water interstitial (H2O or 2 OH) in a-InGaZnO4 (low density, 4.75 g cm⁻³), at a site beside a void where it rests at charge 0 as two hydroxyls, with O bonded to Ga at 1.89 Å, Ga at 2.19 Å, and O bonded to Zn at 1.88 Å, In at 2.20 Å
functional: HISS
remark: a learned potential made the glass; not checked against measurements, and a related check on crystals missed; one site in one model; includes a lasting rearrangement of the glass
energy as two hydroxyls less that as the whole molecule: -0.41 eV